rhombohedral W3V2 [R-3m, no. 166]
functional: r2SCAN+D3(BJ)-ATM
DOS near EF (about ±0.2 eV): 0.528 states/eV per atom